Computed values

1. Ba2CN2Cl2 in C2/m: r²SCAN CBM effective mass 0.49 mₑ
2. CaRuO4 in I41/a, +1% biaxial strain in the (001) plane: vdW-DF-cx magnetization M 0.00 μB/atom
3. K2MgGeTe4 in I-42m: PBEsol K0 20 GPa
4. VW in Fd-3m, +1.5% biaxial strain in the (111) plane: PET-OMat-S (machine-learned potential) volume per atom 15.0 A^3/atom
5. K3F2Br in Immm, +1.5% uniaxial strain along [100]: DD-r2SCANH calculated band-gap energy 8.44 eV
6. Ba2Nb2O7 in C2/m, -1.5% uniaxial strain along [010]: LDA strain energy per atom 0.184 meV per atom, σ (uniaxial, tension positive) -0.191 GPa
7. NaMgAsO4 in I-4, at 20 GPa: HSE06 calculated smallest direct gap 6.204 eV
8. Ni5SnSb in P4/mmm: PET-OMat-S (machine-learned potential) formation energy from the elements -0.13 eV/atom
9. CsCoO2 in P4/nmm: HSE06 (remark: not the ground state) ρ_calc 5.110 g/cc, average nearest-neighbor distance ⟨dNN⟩ 2.091 Å, unit-cell parameter a 3.894 Å, cell parameter along the c axis 9.597 Å, avg. NN distance at the Cs site (5 neighbors) 3.027 Å
10. TiWPtAl3 in Amm2, -3% uniaxial strain along [010], other dimensions held: HISS density of states within about 0.2 eV of the Fermi energy 0.185 states/eV per atom, strain energy per atom 11.51 meV per atom, σ (uniaxial, tension positive) -8.752 GPa
11. V2S3Se in Pm: OFR2 (remark: doubtful: it includes the strain energy of another functional's geometry) formation energy from the elements -0.96 eV/atom
12. Ra2YAsO6 in Fm-3m: PBEsol volume per atom 14.1 A^3/atom
13. CaCdCu in P4/nmm: PBEsol (remark: without LO-TO splitting) highest optical phonon frequency at Γ 185 cm-1
14. Zr3SiC in Pm-3m: SevenNet-l3i5 (machine-learned potential) formation energy from the elements -0.57 eV/atom
15. LN-type zinc tin trioxide, +3% biaxial strain in the (11-20) plane: PET-OMAD-S+D3(BJ) (machine-learned potential) volume per atom 11.5 A^3/atom
16. CsKPF6 in P3m1: LDA (remark: doubtful: it relaxed to a cell whose proportions differ from the given one's by over 8%) density of states within about 0.2 eV of the Fermi energy 0.429 states/eV per atom